Simulation summary

## Y3BiO4Br4 (#25)
DFT-HSE06 results
computed least direct gap: 4.90 eV

## Sc2Mo3O12 (#60)
DFT-r2SCAN results
computed least direct gap: 4.14 eV

## TiSiO4 (I41/amd)
DFT-HSE06 results
computed least direct gap: 4.45 eV

## K3CaH5 (#127)
DFT-r2SCAN results
computed least direct gap: 3.62 eV